DFT results

When monoclinic Ga2ZrSn4O13 (space group P2/m) is calculated with HSE06, the calculated minimum direct energy gap is 3.10 eV, the bandgap calculated with spin–orbit coupling (SOC) is 3.10 eV, the calculated density is 6.31 g cm⁻³ and the ΔE vs. competing phases is 20 meV/atom.

We ran r²SCAN, from the Fermi surface on tetragonal ScTiRu4AlSi (space group P4/mmm) and found that its average plasma frequency is 4.32 eV.